First-principles data

## amorphous SiO2 with 4.1 OH per nm², HfI4 adsorbed on a full inhibitor layer of bis(dimethylamino)dimethylsilane (bound by SiMe2(NMe2)2 + H* → SiC4H12N* + C2H7N; 2.1 per nm²), less one molecule per cell,, 1.45 nm² cell
transition-state theory on ωB97M-V//r2SCAN+rVV10 results
remark: not checked against measurements; one patch of a glass that a learned potential made; the reference layer relaxed to a lower form; the slab has a lower form; with estimated vibrations
Arrhenius E_des for intact molecular desorption at 250 °C: 1.25 eV
log10[k_des,mol (s⁻¹)] at 150 °C: 3.5
log10[k_des,mol (s⁻¹)] at 250 °C: 6.3
log10[k_des,mol (s⁻¹)] at 350 °C: 8.3

## amorphous Si3N4 with 4.3 NH2 and 4.3 NH per nm², bis(cyclopentadienyl)ruthenium adsorbed, 1.16 nm² cell
transition-state theory on r2SCAN+rVV10 results
remark: not checked against measurements; one patch of a glass that a learned potential made; the slab has a lower form
Arrhenius E_des for intact molecular desorption at 250 °C: 0.70 eV
log10 of the pre-exponential for desorption of the adsorbed molecule without reaction, in s⁻¹, at 250 °C: 16.5
log10[k_des,mol (s⁻¹)] at 150 °C: 8.2
log10[k_des,mol (s⁻¹)] at 250 °C: 9.8
log10[k_des,mol (s⁻¹)] at 350 °C: 10.9
log10[k_des,mol (s⁻¹)] at 450 °C: 11.6